Calculated properties

SrAu2GeSe4 (space group #23) | HSE06 hybrid DFT | calculated minimum direct energy gap 1.14 eV
InAlSb2 (space group I-42d) | perturbation theory (r²SCAN) | electronic dielectric constant supplied to AMSET 12.0
Sc2In3Al (space group #65) | r2SCAN meta-GGA | second-largest principal plasma energy ħω_p as a fraction of the largest 0.81 | integrated solar absorptance A_sol of an optically flat surface 39 % | visible light transmittance of a film 200 nm thick 0.00 % | quasi-static Q_LSPR (−ε_1/ε_2) at 555 nm 0.15 | reflectance at 555 nm 58 % | reflectance contrast between polarisations at 555 nm 9 points
Sr2SbCl (space group #141) | r²SCAN with independent particles and G0W0's gap, at 589 nm | refractive-index anisotropy Δn at 589 nm (when below the direct energy gap) 0.403 | n at 589 nm (for ħω < direct E_g) 2.69
Sc3GeN2 (space group P63/mmc) | anisotropic Eliashberg theory in r²SCAN | r2SCAN superconducting critical temperature from the anisotropic Eliashberg equations with any spin–orbit coupling (SOC) correction applied 2.0 K
Y5Se4S (space group #139) | phonons alone in r²SCAN, at 300 K | electron MFP at room temperature (r²SCAN, incl. SOC correction if any) 2.9 nm | intrinsic (phonon-limited) resistivity ρ at room temperature 50.15 micro-ohm cm
Ga2GeTe (space group #122), temperature: 600, bands: hse06, carriers: electrons, doping: 19 | strained cells' stresses (r²SCAN+rVV10) | longitudinal modulus used as AMSET input 101 GPa
zirconium tin carbide MAX phase | the Boltzmann equation for a metal (on r²SCAN's electron-phonon coupling, with PBEsol's spin-orbit correction) | electron MFP at room temperature (r²SCAN, incl. SOC correction if any) 8.8 nm | resistivity due to phonon scattering at room temperature, calculated with the r2SCAN functional and any correction for spin-orbit interaction 17.93 micro-ohm cm | ρ(300 K) for 8 nm × 8 nm wire (r2SCAN, SOC-corrected where applicable) 26.1 micro-ohm cm | electron Drude lifetime τ_D at room temperature from r2SCAN, with spin–orbit correction if any 11.5 fs | maximum-to-minimum directional resistivity ratio 2.27 | phonon contribution to the resistivity at room temperature along the best-conducting axis 14.59 micro-ohm cm